First-principles data

Crystal	Symmetry	Case	Functional	Remark	Workfunction [eV]
MgMnCu2S4	I-42m	(100) surface, 5.3 Å film	r2SCAN+rVV10	-	5.44
MoPt	P4/mmm, no. 123	(101) face, d_slab = 11.3 Å	r2SCAN	-	5.05
YPt2In	P21/m	(010) surface, 4.4 Å film	HSE06	-	3.80
Rh5Zn	P4/mmm, no. 123	(101) face, d_slab = 10.5 Å	LDA	-	4.99
ZrNiCuAl	F-43m, no. 216	(110) face, d_slab = 8.6 Å	HSE12s	-	3.89
NiV2Se4	-	(010)-cut slab, thickness of about 8 Å, with substitution of the outermost Se by S	r2SCAN	doubtful	5.43
SrCu4Ga4	I4/m, no. 87	(100) face, d_slab = 8.3 Å	HSE06	-	4.07
Ba8Au2P	C2/m, no. 12	(100) face, d_slab = 13.2 Å	PBEsol	-	2.43
Ag2Cr2TiSe6	P-31m, no. 162	(10-10) face, d_slab = 5.4 Å	r2SCAN	-	5.10
Y5SiSe5	C2/m, no. 12	(010) face, d_slab = 8.5 Å	r2SCAN	-	3.24
NiIn3	P42/mnm, no. 136	(100) face, d_slab = 10.1 Å	HSE06	-	4.07
Au8Ge	I4/mmm	(110) surface, 6.2 Å film	EV93	-	4.41
BaPd2Sn2	P4/nmm, no. 129	(100) face, d_slab = 9.5 Å	HISS+SOC	-	3.79
La6PtZn5	Cmmm, no. 65	(100) face, d_slab = 7.8 Å	r2SCAN	-	3.09
quaternary Heusler TiFeCoSn	-	(110) face, d_slab = 6.3 Å	PBEsol	doubtful	4.46
PtAu	Cmmm	(100) surface, 8.3 Å film	EV93	-	4.40
LaCoAl	P21/c, no. 14	(001) face, d_slab = 10.1 Å	PBEsol	-	3.23
Zr4NbC4	-	(001)-cut slab, thickness: approx. 9 Å, indexing: ordered cell	PBEsol	-	3.59
Zr2Ti3Ge4	P21/c, no. 14	(010) face, d_slab = 13.8 Å	HSE06	-	3.27
SrPtSb	P-6m2, no. 187	(11-20) face, d_slab = 4.5 Å	LDA	-	3.96
Nb4SiBi2	I4/mcm	(100) surface, 10.5 Å film	HSE06	-	4.36
RhGa4	P-421c, no. 114	(001) face, d_slab = 6.5 Å	optB88-vdW	-	4.51
ordered Ta0.5Nb0.5W2	P-3m1, no. 164	(11-20) face, d_slab = 9.0 Å	HSE06	-	4.72
CeIrGe3	I4mm, no. 107	(100) face, d_slab = 4.4 Å	PBEsol	-	4.47
TaAu5	P-62m	(10-10) surface, 12.8 Å film	HSE06	-	5.20
ScNbB3	Cmcm, no. 63	(001) face, d_slab = 10.9 Å	optPBE-vdW	-	3.99
HfTaS2Se2	C2/m, no. 12	two-dimensional (2D) nanosheet, 2 ML	r2SCAN+rVV10+SOC	-	5.09
LaRhGe	C2/m, no. 12	(110) face, d_slab = 8.2 Å	PBEsol	-	4.11
Fe5PtPd4	P4/mmm, no. 123	(110) face, d_slab = 7.6 Å	PBEsol	-	4.76
NbCoP	Pnma, no. 62	(010) face, d_slab = 7.1 Å	LDA	-	4.62
Ag2Zn3Ga2	C2/m, no. 12	(100) face, d_slab = 4.3 Å	HSE06	-	4.18
SrAuZnSi2	I-4m2, no. 119	(100) face, d_slab = 6.4 Å	PBEsol	-	3.86